DFT results

We ran TASK on r2SCAN+rVV10 geometries on a shorted metal-ferroelectric-metal structure of Pca2_1 Hf$_{0.5}$Zr$_{0.5}$O$_{2}$(001) with N-terminated TiN(111) as top and bottom electrodes (8 cation planes thick, ordered alloy, rock-salt TiN strained to fit the film, abrupt single-domain model, polarization counted from cubic fluorite, with 1 O added for each outermost cation at its top interface, polarized toward the top interface) (remark: not checked against measurements; an electrode reconstructed) and found that its internal electric field along the film normal (positive along the polarization) is 0.9 MV/cm.
We ran r2SCAN with semicore states on an O atom (bonded to 2 Ga and 1 Zn at 1.84 to 2.01 Å) in amorphous Ga-Zn oxide (Ga:Zn = 2:1) (defect-free, quenched sample 5) (remark: such values missed their lab check; a learned potential made the glass) and found that its NQCC C_Q for ¹⁷O is 6.10 MHz.
When a pair made of Hf at the Si position and As at the Si position in alpha-quartz SiO$_{2}$ (charge 0, spin 1/2, about C1 symmetry, nucleus: O with 1 Si at 1.62 Å and 1 As at 1.79 Å, 1.79 Å from the atom with the most spin) is calculated with DD-PBE0 on HSE06 geometries (remark: this charge is never the stable one), the isotropic part of the ¹⁷O hyperfine tensor is -145 MHz, the axial component of the ¹⁷O hyperfine tensor, (A∥ − A$_{iso}$)/2 is -31.8 MHz, the ¹⁷O C$_{Q}$ is -6.72 MHz and the spin-up minus spin-down electron count in the atom's Voronoi cell is 0.185 electrons.
When In$_{2}$O$_{3}$ in the Ia-3 structure with 1.56% substitution of In by La (4.8×10²⁰ cm⁻³) (periodic array of neutral dopants, site beside 6 O, at the undoped r2SCAN lattice, site symmetry 2, no spin-orbit coupling) is calculated with TASK on r2SCAN geometries (remark: not checked against measurements; another form is close in energy, and other methods may prefer it), the host-core-aligned shift of the valence band maximum (VBM) with doping is -0.009 eV, the Bloch character retained by the valence band edge is 98 %, the La share of the VB edge is 1.4 %, the energy shift of the bottom of the conduction band on doping, with the cores of the host atoms lined up is 0.057 eV, the unfolded spectral weight of the conduction band minimum is 97 % and the projection of the CBM state onto La is 0.2 %.
We ran rev-vdW-DF2 with HSE06 band edges on a F interstitial in rock salt PbSe (with the pure elements as reservoirs) (remark: a lower state may be missing; not checked against measurements) and found that its defect formation enthalpy with the Fermi energy at midgap is -2.48 eV and its favored charge state for the Fermi level at the gap center is -1 e.
We ran r2SCAN+rVV10//rev-vdW-DF2 on the reaction CH3* → CH2* + H* on Al-terminated γ-TiAl(110) precovered with 10.2 CH3 per nm² (1.37 nm² cell) (remark: the same calculation in rev-vdW-DF2 missed its lab check on clean surfaces' barriers; the surface itself rearranges; the layer rearranges into a lower form than its reference; the layer has a lower arrangement that the search missed; counts from the reactant's rearranged layer; the top may be too high, as its layer is in a higher form than the reactant's; may include a further rebuilding of the surface; the slab's lower magnetic state isn't used) and found that its barrier height from the adsorbed reactant to the transition state is 0.37 eV and its reverse barrier referenced to the products adsorbed separately is 1.63 eV.
We ran r2SCAN on an O atom (neighbours Zn at 1.99 Å (which has 5 O), Zn at 2.05 Å (4 O), In at 2.06 Å (4 O), Zn at 2.07 Å (5 O); 2.98 Å from the defect) at an O vacancy holding one H (charge +1; as H on metal; the missing O was bonded to 2 In and 2 Zn; nearest metals Zn at 1.9 Å, In at 2.3 Å, Zn at 2.6 Å, In at 2.7 Å and Zn at 3.1 Å) in indium zinc oxide (amorphous, 1 In per 2 Zn) (remark: such values missed their lab check; a learned potential made the glass) and found that its NQCC C_Q for ¹⁷O is -3.54 MHz and its asymmetry parameter η of the electric field gradient tensor is 0.44.
When a Ga atom (neighbours O at 1.82, 1.83 and 1.86 Å; nearest metal Zn at 2.98 Å; 1.74 Å from the defect) with the most spin in its sphere at an O vacancy (charge +1; the missing O was bonded to 3 Ga and 1 Zn; nearest metals Ga at 1.7 Å, Ga at 1.9 Å, Ga at 2.3 Å, Zn at 2.4 Å and Ga at 3.1 Å) in gallium zinc oxide (amorphous, 1 Ga per 2 Zn) is calculated with LAK on r2SCAN geometries (remark: a learned potential made the glass; this form is never the stable one in HSE06), the N$_{s}$↑ − N$_{s}$↓ in the atom's PAW sphere is 0.042 electrons, the atomic p spin population (PAW sphere) is 0.075 electrons and the d-orbital spin population in the atom's PAW sphere is 0.012 electrons.